DFT results

Task: estimate the DD-PBE0 on HSE06 geometries result for silicon substituting for hafnium next to magnesium substituting for hafnium (SiHf–MgHf) in HfO₂ (hafnia) (Pca2₁) (charge state -3, total spin 1/2, approximate point group C1) (remark: the electron may be partly the host's own).
Answer: total hafnium spin population 0.04 electrons, total magnesium spin population 0.00 electrons, total oxygen spin population 0.35 electrons and total silicon spin population 0.60 electrons